amorphous In-Ga-Zn oxide (In:Ga:Zn = 2:3:1), O atom (bonded to 2 In, 1 Ga and 1 Zn at 2.06 to 2.22 Å), defect-free, quenched sample 8 by HSE06 on r2SCAN geometries (remark: such values missed their lab check; a learned potential made the glass) -> C_Q (e²qQ/h) of ¹⁷O -1.96 MHz
Ir(CH2CHCH2)3* on Ir(100) by rev-vdW-DF2 (remark: this method missed its lab check on binding energies) -> adsorption Gibbs free energy ΔG_ads(T, p) at T = 200 °C and p = 10 Pa, harmonic approximation -0.44 eV, adsorption Gibbs free energy ΔG_ads(T, p) at T = 300 °C and p = 10 Pa, harmonic approximation -0.15 eV, adsorption Gibbs free energy ΔG_ads(T, p) at T = 400 °C and p = 10 Pa, harmonic approximation 0.13 eV
amorphous ternary oxide containing indium and gallium in a mole ratio of 2 to 1, Ga atom (bonded to 5 O; 3.12 Å from the defect) at an O vacancy holding one H (charge -1; as H on metal; the missing O was bonded to 1 In and 2 Ga; nearest metals Ga at 1.7 Å, Ga at 1.9 Å, In at 1.9 Å, In at 3.2 Å and In at 3.3 Å) by r2SCAN (remark: such values missed their lab check; a learned potential made the glass; it may ionize in a larger cell; metals trap two of the electrons, and in HSE06 such forms are almost never as stable as charge +1) -> ⁷¹Ga QCC (C_Q) 10.9 MHz, EFG tensor asymmetry 0.77
β-Si3N4, substitutional Mg on the Si site complexed with substitutional Ti on the Si site, net spin 1 μB at charge +1 and 0 μB at charge 0 by DD-r2SCAN (remark: such values missed their lab check) -> vertical optical emission energy, conduction band to defect, charge +1 before capture 5.25 eV, vertical photoionisation energy for hole release from charge state +1 1.70 eV
NbAl3 [I4/mmm], sulfur trapped by the aluminum vacancy, the lowest of the inequivalent Al sites, S next to 4 Nb and 8 Al, including the vacancy's formation, S taken from S2 gas, removed Al referred to the pure element by r2SCAN (remark: not checked against measurements) -> energy of solution ΔE_sol (ZPE not included) 1.25 eV, E_sol (with ZPE) 1.26 eV
V_N + O near the Al2O3/GaN(0001) interface, 4.1 Å into the GaN from interface 1, the Ga face, (0001), of GaN against Al2O3 by HSE06 (remark: one site in one model; shallow levels aren't counted) -> equilibrium defect charge state across the full band gap of GaN 1 e
AlAs, substitutional O on the As site complexed with substitutional Si on the Al site, in its lowest form at each charge by DD-r2SCAN (remark: not checked against measurements) -> defect relaxation volume for q = 0 -26.4 Å3, dE_f/dε for biaxial strain in the (001) plane, tension positive, q = 0 135 meV/%, lowest slope of formation energy vs. tensile strain among defect orientations, uniaxial stress along [110], charge 0 1 meV/%, strain sensitivity of the defect formation energy under [110] uniaxial tensile stress, signed maximum over orientations (q = 0) 132 meV/%
monoclinic ZrO2, substitutional Te on the O site, charge -1, spin 1/2, on the O site with 3 Zr at a mean 2.09 Å, about C1 symmetry, nucleus: Zr with 7 O at 2.04 to 2.30 Å, 3.07 Å from the atom with the most spin by HSE06 (remark: hardly checked against measurements for such a metal; the orbital term is left out, and may be large; the isotropic part lacks core polarization) -> Zr-91 spin-dipolar hyperfine constant A_dip (A∥ = A_iso + 2A_dip) -6.33 MHz